Simulation summary

We ran optB88-vdW on a neutral S vacancy (site 4 of 4) in Mo₃ReS₈ [Imm2, #44] (24-atom supercell, referenced to the pure elements) (remark: doubtful: it includes the strain energy of another functional's geometry) and found that its ΔEf is 1.97 eV.

We ran PBEsol on a neutral Pd vacancy in As₂Pd₂Sr [I4/mmm, #139] (25-atom supercell, referenced to the pure elements) (remark: doubtful: it includes the strain energy of another functional's geometry) and found that its ΔEf is 1.03 eV.

When a neutral Si vacancy in willemite-II N₄Si₃ (Si-rich limit, 28-atom supercell) is calculated with PBE, the ΔEf is 10.13 eV.

We ran PET-OMat-S (machine-learned potential) on neutral Ti on the Zr site (site 2 of 3) in ordered Zr₀.₇₅Ti₁.₂₅N [Amm2, #38] (24-atom supercell, referenced to the pure elements) and found that its ΔEf is -0.01 eV.

When a neutral Al-on-Sc antisite (site 3 of 3) in Sc5Al3N8 [P-6m2] (48-atom cell, from the pure elements) is calculated with SevenNet-l3i5 (machine-learned potential), the ΔEf is 0.56 eV.

We ran AM05 on neutral Cu on the Si site in Cu₂Si₂Th [I4/mmm, #139] (25-atom supercell, referenced to the pure elements) (remark: doubtful: it includes the strain energy of another functional's geometry) and found that its ΔEf is 0.92 eV.

We ran PET-OMat-S (machine-learned potential) on neutral Ga on the Mg site in Ga₂La₃Mg₃Tl [P3, #143] (27-atom supercell, referenced to the pure elements) and found that its ΔEf is -0.21 eV.

When a neutral Sb vacancy in marcasite-type RuSb₂ ((001) biaxial strain ε = -2.4%, 24-atom cell, Sb-rich limit) is calculated with MACE-MPA-0 (machine-learned potential), the ΔEf is 3.06 eV.